Computed values

r2SCAN gives substitutional Zn on the Ga site at the As-core 90° Shockley partial in GaAs (space group F-43m) (Burgers vector 1/6⟨112⟩, line along ⟨110⟩, glide plane (111), core structure: glide set, with the double-period reconstruction, one defect per 16.0 Å of line) a Zn nearest-neighbour distance at the dislocation core (q = -1) of 2.44 Å, a Löwdin charge on Zn at the dislocation core in charge state -1 of 1.24 e, a separation between the most favourable binding site and the centre of the dislocation core in charge state -1 of 0.7 Å and a Voronoi excess volume, before segregation, of its most favourable core site at charge -1 of 3.0 %. r2SCAN predicts that Zn dopant on the Ge lattice site at the Shockley partial with 90° between its line and Burgers vector in Ge (space group Fd-3m) (Burgers vector 1/6⟨112⟩, line along ⟨110⟩, glide plane (111), core structure: glide set, with the double-period reconstruction, one defect per 16.1 Å of line) has a nearest-neighbor distance of Zn in bulk, q = -2 of 2.38 Å and a Löwdin charge of Zn in the bulk, charge state -2 of 1.28 e.